DFT results

OH-covered Cu2O(100) (5.6 bridging OH per nm²), a model for native Cu oxide, reaction O-H* + HfCl4 → O-HfCl3* + HCl at a full inhibitor layer of (dimethylamino)trimethylsilane (bound by SiMe3(NMe2) + H* → SiC3H9* + C2H7N; 2.8 per nm²), 1.43 nm² supercell, gas pressure 10 Pa
functional: transition-state theory on optB88-vdW//r2SCAN+rVV10
remark: not checked against measurements; from a constrained structure, not a true saddle; the products lie above the transition state; the separated products may be too high; with estimated vibrations
log10(r_net / s⁻¹) per site at 150 °C, competing reactions neglected: -16.7
log10(r_net / s⁻¹) per site at 250 °C, competing reactions neglected: -13.1
log10(r_net / s⁻¹) per site at 350 °C, competing reactions neglected: -10.7

hydroxylated (-111)-oriented monoclinic HfO2 surface with 2.3 × 10¹⁴ terminal and 2.3 × 10¹⁴ bridging OH per cm², band of the skeletal bend at C bonded to two C and N (mixed with the skeletal bend at CH bonded to two C; skeletal bend at Hf bonded to N and six O; the 3rd highest in wavenumber of 4 such; one mode per cell) at the reacting site after the step OH* + aniline → NHPh* + H2O, 1.3 nm² supercell
functional: rev-vdW-DF2
remark: such values missed their lab check in r2SCAN+rVV10; the product may have lower forms
wave number (harmonic): 478 cm⁻¹